{"compound": "cinnabar CdTe", "space_group": "P3121", "system": "Cl substituting for Te, 1 in 12", "method": "PET-OMAD-S (machine-learned potential)", "substitution energy [eV]": -0.49}
{"compound": "Nb6Mo5Ge", "space_group": "C2/m", "system": "Mo-site Ta (site 3 of 3), 1 in every 10 substituted", "method": "r2SCAN+rVV10+SOC", "substitution energy [eV]": 0.25}
{"compound": "dihafnium silicide", "space_group": "I4/mcm", "system": "Si-site Be, 1 in every 8 substituted", "method": "MACE-MPA-0 (machine-learned potential)", "substitution energy [eV]": 1.95}
{"compound": "Mg5In", "space_group": "C2/m", "system": "Mg-site Al (site 3 of 3), 1 in every 45 substituted", "method": "DFT (PBEsol)", "substitution energy [eV]": 0.17}